Simulation summary

a free-standing (100) film of 6 cation layers cut from monoclinic (P21/c) HfO2, with 1 NH3 taken up on each face per 27 Å² cell by r²SCAN+rVV10 (remark: not checked against measurements) -> surface stress along the cell's 5.18 Å edge (positive if tensile) 0.70 N/m, surface stress perpendicular to the cell's 5.18 Å edge (positive if tensile) -1.17 N/m, magnitude of the shear surface stress along the cell's 5.18 Å edge 0.00 N/m